Simulation summary

crystal	system	method	remark	activation barrier from the separately adsorbed reactants [eV]
Al(CH<sub>3</sub>)<sub>3</sub>F_ads + MoOF<sub>3</sub>_ads → Al(CH<sub>3</sub>)<sub>2</sub>F_ads + MoO(CH<sub>3</sub>)F<sub>3</sub>_ads over Mo(110)	-	optB88-vdW//rev-vdW-DF2	the same calculation in rev-vdW-DF2 missed its lab check; a lower minimum lies just before the saddle; only an estimate, as no saddle converged; further bonds break past the saddle	0.49
H transfer from adsorbed NH<sub>3</sub> to adsorbed acac, giving Hacac* + NH<sub>2</sub>*, on Rh(211)	Hacac: acetylacetone (enol), acac: acetylacetonate	RPBE//rev-vdW-DF2	a lower minimum lies just before the saddle	1.06
reaction Ru(Cp)* + O* → Ru* + cyclo[CH(O)CHCHCHCH]* on Ru(10-11)	-	r2SCAN+rVV10//rev-vdW-DF2	the same calculation in rev-vdW-DF2 missed its lab check; the path may rise further; a lower path, on which other bonds change too, may exist; only an estimate, as no saddle converged	2.56
the reaction CH2CHCHCH2O* + O* → CH2CHCHCHO* + OH* on Ir(211)	-	rev-vdW-DF2	this method missed its lab check	2.24